Computed values

* rhombohedral CsIO<sub>3</sub> (space group R3m): DFT-r2SCAN maximum longitudinal piezoelectric stress coefficient 0.72 C m⁻², longitudinal piezoelectric d constant maximised over direction 24.3 pC/N, largest shear piezoelectric modulus d 44.0 pC/N, hydrostatic piezoelectric strain coefficient (magnitude) 19.8 pC/N, piezoelectric voltage constant g<sub>33</sub> maximized over crystal orientation 332 mV m/N, maximum thickness-mode electromechanical coupling coefficient k_t² 20.7 %
* SiO2 (space group C2221): DFT-r2SCAN maximum longitudinal piezoelectric stress coefficient 0.04 C m⁻², longitudinal piezoelectric d constant maximised over direction 0.7 pC/N, largest shear piezoelectric modulus d 4.8 pC/N, hydrostatic piezoelectric strain coefficient (magnitude) 0.0 pC/N, piezoelectric voltage constant g<sub>33</sub> maximized over crystal orientation 19.9 mV m/N, maximum thickness-mode electromechanical coupling coefficient k_t² 0.1 %
* orthorhombic BaMgTe<sub>2</sub>O<sub>7</sub> (space group Ama2): DFT-r2SCAN maximum longitudinal piezoelectric stress coefficient 0.86 C m⁻², longitudinal piezoelectric d constant maximised over direction 4.1 pC/N, largest shear piezoelectric modulus d 4.7 pC/N, hydrostatic piezoelectric strain coefficient (magnitude) 1.4 pC/N, piezoelectric voltage constant g<sub>33</sub> maximized over crystal orientation 23.9 mV m/N, maximum thickness-mode electromechanical coupling coefficient k_t² 1.8 %
* β-CuAlCl<sub>4</sub>: r²SCAN+rVV10 and r²SCAN maximum longitudinal piezoelectric stress coefficient 0.18 C m⁻², longitudinal piezoelectric d constant maximised over direction 6.4 pC/N, largest shear piezoelectric modulus d 12.3 pC/N, hydrostatic piezoelectric strain coefficient (magnitude) 2.2 pC/N, piezoelectric voltage constant g<sub>33</sub> maximized over crystal orientation 153 mV m/N, maximum thickness-mode electromechanical coupling coefficient k_t² 2.1 %
* monoclinic ordered Mg<sub>0.75</sub>Zn<sub>0.25</sub>O (space group Cm): DFT-r2SCAN maximum longitudinal piezoelectric stress coefficient 1.70 C m⁻², longitudinal piezoelectric d constant maximised over direction 23.3 pC/N, largest shear piezoelectric modulus d 27.2 pC/N, hydrostatic piezoelectric strain coefficient (magnitude) 4.2 pC/N, piezoelectric voltage constant g<sub>33</sub> maximized over crystal orientation 201 mV m/N, maximum thickness-mode electromechanical coupling coefficient k_t² 22.6 %
* rhombohedral CuSiAsS (space group R3m): DFT-r2SCAN maximum longitudinal piezoelectric stress coefficient 0.16 C m⁻², longitudinal piezoelectric d constant maximised over direction 1.3 pC/N, largest shear piezoelectric modulus d 2.4 pC/N, hydrostatic piezoelectric strain coefficient (magnitude) 0.4 pC/N, piezoelectric voltage constant g<sub>33</sub> maximized over crystal orientation 12.8 mV m/N, maximum thickness-mode electromechanical coupling coefficient k_t² 0.1 %
* TlCd(NO2)3 (space group R3): DFT-r2SCAN maximum longitudinal piezoelectric stress coefficient 0.22 C m⁻², longitudinal piezoelectric d constant maximised over direction 6.2 pC/N, largest shear piezoelectric modulus d 11.8 pC/N, hydrostatic piezoelectric strain coefficient (magnitude) 4.8 pC/N, piezoelectric voltage constant g<sub>33</sub> maximized over crystal orientation 63.9 mV m/N, maximum thickness-mode electromechanical coupling coefficient k_t² 0.8 %
* tetragonal Na<sub>5</sub>Tb<sub>4</sub>Si<sub>4</sub>O<sub>16</sub>F (space group I-4): DFT-r2SCAN maximum longitudinal piezoelectric stress coefficient 0.16 C m⁻², longitudinal piezoelectric d constant maximised over direction 1.8 pC/N, largest shear piezoelectric modulus d 7.3 pC/N, hydrostatic piezoelectric strain coefficient (magnitude) 0.0 pC/N, piezoelectric voltage constant g<sub>33</sub> maximized over crystal orientation 17.5 mV m/N, maximum thickness-mode electromechanical coupling coefficient k_t² 0.1 %
* hexagonal NaY<sub>3</sub>SiS<sub>7</sub> (space group P6<sub>3</sub>): DFT-r2SCAN maximum longitudinal piezoelectric stress coefficient 1.98 C m⁻², longitudinal piezoelectric d constant maximised over direction 56.2 pC/N, largest shear piezoelectric modulus d 60.8 pC/N, hydrostatic piezoelectric strain coefficient (magnitude) 13.3 pC/N, piezoelectric voltage constant g<sub>33</sub> maximized over crystal orientation 196 mV m/N, maximum thickness-mode electromechanical coupling coefficient k_t² 23.5 %
* Na2W2O7 (space group Cmc21): DFT-r2SCAN maximum longitudinal piezoelectric stress coefficient 2.17 C m⁻², hydrostatic piezoelectric strain coefficient (magnitude) 12.3 pC/N, maximum thickness-mode electromechanical coupling coefficient k_t² 9.3 %, max. e31,f (clamped film) 2.34 C m⁻²
* chalcopyrite MgSiAs<sub>2</sub>: DFT-r2SCAN maximum longitudinal piezoelectric stress coefficient 0.14 C m⁻², longitudinal piezoelectric d constant maximised over direction 1.7 pC/N, largest shear piezoelectric modulus d 4.8 pC/N, hydrostatic piezoelectric strain coefficient (magnitude) 0.0 pC/N, piezoelectric voltage constant g<sub>33</sub> maximized over crystal orientation 17.8 mV m/N, maximum thickness-mode electromechanical coupling coefficient k_t² 0.2 %
* orthorhombic Y<sub>2</sub>Mo<sub>3</sub>O<sub>12</sub> (space group Pba2): DFT-r2SCAN maximum longitudinal piezoelectric stress coefficient 0.17 C m⁻², longitudinal piezoelectric d constant maximised over direction 2.6 pC/N, largest shear piezoelectric modulus d 5.8 pC/N, hydrostatic piezoelectric strain coefficient (magnitude) 1.3 pC/N, piezoelectric voltage constant g<sub>33</sub> maximized over crystal orientation 34.4 mV m/N, maximum thickness-mode electromechanical coupling coefficient k_t² 0.5 %
* monoclinic HgCd<sub>2</sub>Se<sub>3</sub> (space group Cc): r²SCAN+rVV10 and r²SCAN maximum longitudinal piezoelectric stress coefficient 0.31 C m⁻², longitudinal piezoelectric d constant maximised over direction 7.4 pC/N, largest shear piezoelectric modulus d 12.9 pC/N, hydrostatic piezoelectric strain coefficient (magnitude) 0.1 pC/N, piezoelectric voltage constant g<sub>33</sub> maximized over crystal orientation 57.9 mV m/N, maximum thickness-mode electromechanical coupling coefficient k_t² 0.9 %
* Ag2B2SeS3 (space group C2): DFT-r2SCAN maximum longitudinal piezoelectric stress coefficient 0.26 C m⁻², longitudinal piezoelectric d constant maximised over direction 6.6 pC/N, hydrostatic piezoelectric strain coefficient (magnitude) 1.6 pC/N, piezoelectric voltage constant g<sub>33</sub> maximized over crystal orientation 69.9 mV m/N, maximum thickness-mode electromechanical coupling coefficient k_t² 0.6 %, max. e31,f (clamped film) 0.43 C m⁻²
* Zn2CoO4 (space group P4122): r²SCAN+U and HSE06 maximum longitudinal piezoelectric stress coefficient 0.00 C m⁻², longitudinal piezoelectric d constant maximised over direction 0.0 pC/N, largest shear piezoelectric modulus d 0.3 pC/N, hydrostatic piezoelectric strain coefficient (magnitude) 0.0 pC/N, piezoelectric voltage constant g<sub>33</sub> maximized over crystal orientation 0.0 mV m/N, maximum thickness-mode electromechanical coupling coefficient k_t² 0.0 %
* cubic BAs (space group F-43m): DFT-r2SCAN maximum longitudinal piezoelectric stress coefficient 0.22 C m⁻², longitudinal piezoelectric d constant maximised over direction 0.7 pC/N, largest shear piezoelectric modulus d 1.2 pC/N, hydrostatic piezoelectric strain coefficient (magnitude) 0.0 pC/N, piezoelectric voltage constant g<sub>33</sub> maximized over crystal orientation 8.3 mV m/N, maximum thickness-mode electromechanical coupling coefficient k_t² 0.2 %
* Ga(IO3)3 (space group P63): DFT-r2SCAN maximum longitudinal piezoelectric stress coefficient 1.39 C m⁻², longitudinal piezoelectric d constant maximised over direction 38.0 pC/N, largest shear piezoelectric modulus d 39.6 pC/N, hydrostatic piezoelectric strain coefficient (magnitude) 32.4 pC/N, piezoelectric voltage constant g<sub>33</sub> maximized over crystal orientation 377 mV m/N, maximum thickness-mode electromechanical coupling coefficient k_t² 40.6 %
* RbLiCrO4 (space group P31c): DFT-r2SCAN maximum longitudinal piezoelectric stress coefficient 0.23 C m⁻², longitudinal piezoelectric d constant maximised over direction 6.5 pC/N, largest shear piezoelectric modulus d 11.9 pC/N, hydrostatic piezoelectric strain coefficient (magnitude) 2.5 pC/N, piezoelectric voltage constant g<sub>33</sub> maximized over crystal orientation 125 mV m/N, maximum thickness-mode electromechanical coupling coefficient k_t² 1.5 %
* monoclinic Mg<sub>2</sub>CdTe<sub>3</sub> (space group Cc): r²SCAN+rVV10 and r²SCAN maximum longitudinal piezoelectric stress coefficient 0.15 C m⁻², longitudinal piezoelectric d constant maximised over direction 4.1 pC/N, largest shear piezoelectric modulus d 7.1 pC/N, hydrostatic piezoelectric strain coefficient (magnitude) 0.0 pC/N, piezoelectric voltage constant g<sub>33</sub> maximized over crystal orientation 56.6 mV m/N, maximum thickness-mode electromechanical coupling coefficient k_t² 0.5 %
* orthorhombic Ba<sub>2</sub>SrBi<sub>2</sub> (space group Cmc2<sub>1</sub>): r²SCAN+rVV10 and r²SCAN maximum longitudinal piezoelectric stress coefficient 0.40 C m⁻², max. e31,f (clamped film) 0.66 C m⁻²
* CuInAl4S8 (space group R3m): DFT-r2SCAN maximum longitudinal piezoelectric stress coefficient 0.11 C m⁻², longitudinal piezoelectric d constant maximised over direction 0.7 pC/N, largest shear piezoelectric modulus d 1.2 pC/N, hydrostatic piezoelectric strain coefficient (magnitude) 0.5 pC/N, piezoelectric voltage constant g<sub>33</sub> maximized over crystal orientation 6.7 mV m/N, maximum thickness-mode electromechanical coupling coefficient k_t² 0.1 %
* orthorhombic Ca<sub>2</sub>MgSbAs (space group Cmc2<sub>1</sub>): r²SCAN+rVV10 and r²SCAN maximum longitudinal piezoelectric stress coefficient 0.34 C m⁻², longitudinal piezoelectric d constant maximised over direction 7.2 pC/N, largest shear piezoelectric modulus d 12.4 pC/N, hydrostatic piezoelectric strain coefficient (magnitude) 1.2 pC/N, piezoelectric voltage constant g<sub>33</sub> maximized over crystal orientation 52.2 mV m/N, maximum thickness-mode electromechanical coupling coefficient k_t² 1.2 %
* cubic Sn<sub>2</sub>ClF<sub>3</sub> (space group P2<sub>1</sub>3): DFT-r2SCAN maximum longitudinal piezoelectric stress coefficient 0.45 C m⁻², longitudinal piezoelectric d constant maximised over direction 21.7 pC/N, largest shear piezoelectric modulus d 37.5 pC/N, hydrostatic piezoelectric strain coefficient (magnitude) 0.0 pC/N, piezoelectric voltage constant g<sub>33</sub> maximized over crystal orientation 71.7 mV m/N, maximum thickness-mode electromechanical coupling coefficient k_t² 2.0 %
* orthorhombic ordered Hg<sub>0.5</sub>Zn<sub>0.5</sub>S (space group Pmn2<sub>1</sub>): DFT-r2SCAN maximum longitudinal piezoelectric stress coefficient 0.45 C m⁻², longitudinal piezoelectric d constant maximised over direction 7.1 pC/N, largest shear piezoelectric modulus d 13.8 pC/N, hydrostatic piezoelectric strain coefficient (magnitude) 1.3 pC/N, piezoelectric voltage constant g<sub>33</sub> maximized over crystal orientation 57.1 mV m/N, maximum thickness-mode electromechanical coupling coefficient k_t² 1.4 %